{"compound": "the reaction cyclo[C(CH2CH3)CHCH(O)CHCH]* → cyclo[C(CHCH3)CHCH(O)CHCH]* + H* on Ru(10-11)", "method": "harmonic transition-state theory on optB88-vdW//rev-vdW-DF2", "remark": "the same calculation in rev-vdW-DF2 missed its lab check on barriers", "log10 kf(200 °C) in s⁻¹": 11.5, "log10 kf(300 °C) in s⁻¹": 11.7, "log10 kf(400 °C) in s⁻¹": 11.9, "log10 kb (s⁻¹ per site, unit coverages) at 300 °C": 6.9}
{"compound": "decomposition of adsorbed Mo(OH)Cl4 to adsorbed MoCl4 and adsorbed OH on the Mo(110) surface", "method": "harmonic transition-state theory on RPBE//rev-vdW-DF2", "log10 kf(200 °C) in s⁻¹": 10.2, "log10 kf(300 °C) in s⁻¹": 10.7, "log10 kf(400 °C) in s⁻¹": 11.1, "log10 kb (s⁻¹ per site, unit coverages) at 300 °C": 2.2}